Simulation summary

compound; space group; theory; remark; bulk modulus [GPa]
L12 Co3Pt; -; PBEsol; -; 236
Sr2Ca3Ni2; C2/m; HSE06; -; 22
Zn4Y6CdMg; P4/mmm; r²SCAN; -; 59
tantala; C2/m; HSE06+D3(BJ); -; 229
Mn4Co3Ni; Amm2; PET-OMat-S (machine-learned potential); -; 162
AlCu2AuMg4; C2/m; PET-OMat-S (machine-learned potential); doubtful; 66
Cd2Mg2CsAs3; P4mm; PET-MAD-S 1.6+D3(BJ) (machine-learned potential); -; 31
ErPSe4; I41/amd; MACE-MPA-0 (machine-learned potential); doubtful: it relaxed to a cell whose proportions differ from the given one's by over 8%; 28
Pt7Co3; C2/m; MACE-MPA-0 (machine-learned potential); -; 251
HgLi2SiSe4; I-42m; MACE-MPA-0 (machine-learned potential); -; 31
Ge2SnC2; C2/m; PET-OMAD-S (machine-learned potential); doubtful: it relaxed to a cell whose proportions differ from the given one's by over 8%; 82
Zn8Ta3Hf; P3m1; MACE-MPA-0 (machine-learned potential); -; 150
NiPdFeV; P2/m; PBEsol; -; 204
Ga3Ni2Co; P4/mmm; r²SCAN; -; 184
SnCo2Pd5; I4/mmm; r²SCAN; -; 168
bismuth tantalate; P2/c; r²SCAN; -; 129